[DD-r²SCAN] IGZO (InGaZnO4) [P2/m, no. 10], vacancy-Hf pair (VO–HfIn), In and O sites in an ordered cation arrangement, the In site with 6 O neighbours (mean distance 2.19 Å), the O site with 3 In + 1 Zn (mean distance 2.12 Å), net moment of 1 μB in charge state +2 and 0 μB in charge state +1, taking the metastable configuration of charge state +2 (remark: one charge is never the lowest (negative U); the pair isn't bound at some charges; such values missed their lab check): vertical PL energy, conduction band electron captured by the defect at q = +2 = 0.15 eV, vertical photoionization energy for electron emission from charge state +1 = 2.54 eV, E_em for hole capture at q = +1 (vertical, if radiative) = 1.54 eV, vertical photoionization energy for hole emission from charge state +2 = 3.93 eV
[rev-vdW-DF2] reaction Ru(dmbd)(CO)3* → Ru(dmbd)(CO)2* + CO* on Ru(0001) precovered with 7.5 H per nm², 1.59 nm² cell, dmbd: 2,3-dimethylbutadiene (remark: this method missed its lab check on clean surfaces' barriers; a ligand is bound by another atom than usual): E_a from the adsorbed reactant = 0.24 eV
[HSE06 ΔSCF on r²SCAN+rVV10 geometries] CH3-terminated α-cristobalite SiO2(101) (4.9 Si-CH3/nm²), Al atom (bonded to 3 Cl, and to O of the surface) of intact adsorbed AlCl3, surface coverage 0.61 nm⁻² (remark: not checked against measurements): Al 2p3/2 chemical shift referenced to the aluminum atom bonded to 3 Cl in the free AlCl3 molecule = -2.46 eV
[HSE06] monoclinic hafnium oxide [P2_1/c, no. 14], Na replacing Hf (NaHf), charge -2, spin 1/2, about C1 symmetry, nucleus: Hf with 7 O at 2.05 to 2.23 Å, 3.16 Å from the atom with the most spin (remark: this charge is never the stable one; the isotropic part lacks core polarization): smallest-magnitude principal value of the ¹⁷⁷Hf hyperfine tensor = -4.40 MHz, intermediate-magnitude principal value of the ¹⁷⁷Hf hyperfine tensor = -4.43 MHz, principal component of A(¹⁷⁷Hf) with the largest absolute value = -4.95 MHz